formula & space group & theory & states at the Fermi level per eV per atom of its element (Co 3d) & states at the Fermi level per eV per atom of its element (Pt 5d) & states at the Fermi level per eV per atom of its element (Sb 5s) & states at the Fermi level per eV per atom of its element (Sb 5p) & states at the Fermi level per eV per atom of its element (O 2p) \\
\hline
trigonal CoPtSbO$_6$ & P-31c, #163 & r²SCAN+U & 0.43 & 0.68 & 0.008 & 0.019 & 0.31 \\